Simulation summary

crystal  symmetry  system  theory  remark  result
Al1 In1 Sb2(11-20) surface  P3m1, No. 156  8.9 Å thick  DFT (PBEsol)  -  CBM depth below vacuum 3.95 eV
ScTaH2  Pmmm  Bi substituting for Sc, under -0.75% of biaxial strain in the (001) plane ({001} on the underlying tetragonal axes), 25% Bi  optB88-vdW  -  average DOS within approximately ±0.4 eV of the Fermi level 0.470 states/eV per atom
AgCu2Al2  R3m  Hg substituting for Al (next to 3 Ag, 6 Al and 3 Cu), 1 in 14  SevenNet-0 (machine-learned potential)  -  energy of substitution 0.57 eV
wurtzite GaP  P63mc  neutral Ga vacancy, under -1.5% of biaxial strain in the (0001) plane, 36-atom cell  DFT (PBE)  doubtful  total spin magnetic moment of the cell 0.264 μ_B; largest local spin magnetic moment μ_spin 0.036 μ_B
HfPtSe3Te  Pm  sheet, 1 layer  r2SCAN+D3(BJ)  -  average DOS within approximately ±0.2 eV of the Fermi level 0.183 states/eV per atom
As2 Ga3 In1 P2  Pmm2, No. 25  point defect Vac_{Ga}^0 (next to 2 As and 2 P), 32-atom supercell at +1% (001) epitaxial strain ({001} in tetragonal indexing), pure-element chemical potentials  MACE-MPA-0 (machine-learned potential)  -  E_form 2.60 eV
B1 Cu2 Ga1 S4(100) surface  I-4, No. 82  10.2 Å thick  PBE+D3(BJ)  -  CBM depth below vacuum 4.45 eV
Ga1 In3 S1 Se3  P3m1, No. 156  point defect Hg_{Ga}, 1 of 4 replaced  PBE+D3(BJ)  -  lattice parameter a 3.960 Å; unit-cell edge length c 16.31 Å; ⟨d_NN⟩ (dopant site, 4-fold coordination) 2.704 Å; relative change in mean atomic volume 0.513 %